Calculated properties

atomic H adsorbed on Al-terminated RuAl(100) precovered with 13.6 H per nm², 1.61 nm² cell / rev-vdW-DF2 / shortest bond from adsorbate H to surface Al: 1.59 Å
SiHMe3 adsorbed on amorphous Al2O3 with 7.2 F per nm², adsorbed without dissociation, 0.90/nm² / r2SCAN+rVV10 (remark: one small patch, and a learned potential made the glass; the surface is metastable, as it has a lower form) / shortest bond from adsorbate H to surface Al: 1.82 Å / largest change in Si-H bond length on adsorption: 0.045 Å / largest change in Si-C bond length on adsorption: -0.020 Å
atomic H adsorbed on Al-terminated θ-CuAl2(001) precovered with 19.2 H per nm², 1.46 nm² of surface per periodic cell / rev-vdW-DF2 / shortest bond from adsorbate H to surface Al: 1.72 Å